{"compound": "Ca8IrBi2", "space_group": "C2/m, No. 12", "method": "r²SCAN", "saturation magnetisation μ_0M_s [T]": 0.045, "spin polarization at the Fermi level [%]": 61}
{"compound": "Y4PtS3", "space_group": "Cmmm, No. 65", "method": "r²SCAN", "Y 4d PDOS per atom integrated over occupied states": 2.1, "Pt 5d PDOS per atom integrated over occupied states": 9.0, "centroid of the occupied Pt 5d PDOS (E_F = 0) [eV]": -3.68, "S 3p PDOS per atom integrated over occupied states": 4.7, "centroid of the occupied S 3p PDOS (E_F = 0) [eV]": -5.07}